According to DFT-r2SCAN, Sn-site Bi in a sheet of TiSnS2Se2 (25% Bi doping) (remark: doubtful) has a work function Φ of 6.21 eV. At the PBE+D3(BJ) level, a two-dimensional (2D) nanosheet of Sb2Te3 (antimony(III) telluride) in R-3m (N = 3 layers) shows a cleavage energy of 0.47 J/m^2.